Simulation summary

Formula & Space group & Case & Theory & Result & expt. \\
\hline
Cs2Hf3O6(O2) & C2/m & - & HSE06 & static dielectric constant 9.6 & - \\
ThLaSbTe & R3m & - & r2SCAN+rVV10 & formation energy -1.43 eV/atom & - \\
InCdPS & P3m1 & temperature: 300 & HSE06 & lattice thermal conductivity in its best direction at 300 K by the Boltzmann equation in HSE06 22.11 W/(m K); mean lattice thermal conductivity with one isotope of each element at 300 K by the Boltzmann equation in HSE06 22.57 W/(m K); share of the heat-carrying phonons' scattering that is by four-phonon collisions at 300 K by the Boltzmann equation in HSE06 21.4 %; free path beyond which half of the heat is carried at 300 K by the Boltzmann equation in HSE06 331.0 nm; lattice thermal conductivity along a at 300 K by the Boltzmann equation in HSE06 22.11 W/(m K); lattice thermal conductivity along b at 300 K by the Boltzmann equation in HSE06 22.11 W/(m K) & - \\
glaserite-type Mo2NaCs3O8 & - & - & r2SCAN+rVV10 & shear modulus 15 GPa; Young's modulus 38 GPa & - \\
Sc2CF & P4/mmm & - & r²SCAN & volume 12.4 Å³/atom & - \\
elemental selenium & P2/c & - & r²SCAN & formation energy 0.01 eV/atom & Se (amorphous, vitreous): formation enthalpy = 5 kJ/mol (298 K) \\
BeGa2S4 & I-4 & - & r2SCAN+rVV10 & formation energy -0.95 eV/atom & - \\
Sc6O5N & C2/m & - & r²SCAN & density 4.55 g/cm³; energy above competing phases 46 meV/atom; cohesive energy 6.62 eV/atom; states at Fermi level 0.33 per eV per atom & - \\
TiCs2Te3(311) & Cmcm & - & r2SCAN+rVV10 & surface energy 0.24 J/m2 & - \\
Cd3Ag(110) & Pm-3m & - & r²SCAN & work function 4.17 eV & - \\
Ga11Fe4Ge & P2/m & - & r²SCAN & formation energy -0.07 eV/atom & - \\
Ga2Tb4O9 & P21/c & - & r²SCAN & formation energy -3.28 eV/atom & - \\
boron monophosphide & P63mc & - & DD-RSH-CAM & calculated band gap 2.02 eV & BP (adamantine, F-43m): band gap = 2.0 eV (300 K) \\
Zr3ON(11-23) & R-3 & - & r²SCAN & work function 3.65 eV & - \\
lead silicofluoride & C2/c & - & the Bethe-Salpeter equation (on r2SCAN's bands) & binding energy of the lowest singlet exciton by the Bethe-Salpeter equation 1.141 eV; height of the first bright exciton above the lowest singlet 0.000 meV; separation of the lowest singlet from the first that isn't dark 0.000 meV; total oscillator strength of the first bright exciton 7.51 per nm³; best-polarised oscillator strength of the first bright exciton 22.5 per nm³; height of the lowest singlet exciton above the lowest triplet 984.9 meV & - \\
Al3AgSr & I4mm & - & r²SCAN & volume 21.8 Å³/atom & - \\
PdMgF6 & R-3 & - & LDA & bulk modulus 46 GPa & - \\
NbTi2CN2 & R3m & - & r²SCAN & density 6.29 g/cm³; energy above competing phases 35 meV/atom; cohesive energy 6.97 eV/atom; states at Fermi level 0.30 per eV per atom & - \\
NiV(PO4)2 & P21/m & - & r2SCAN+U & shear modulus 58 GPa; Young's modulus 137 GPa & - \\
Au3GdO6 & C2/c & - & r²SCAN & shear modulus 47 GPa; Young's modulus 124 GPa & - \\
MgTi2N3 & Immm & spin-orbit: if heavy & r²SCAN & resistivity at 300 K of a square wire 8 nm wide in r2SCAN, with any correction for spin-orbit coupling 33.1 μΩ cm & - \\
Au3Sc3Sb4 & I-43d & - & r²SCAN & volume 22.4 Å³/atom & - \\
Ta2TiBi2Ca2O12 & P1 & - & r²SCAN & volume 12.9 Å³/atom & - \\
BeCd4Se5 & I-4 & - & HSE06 & calculated band gap 1.97 eV & - \\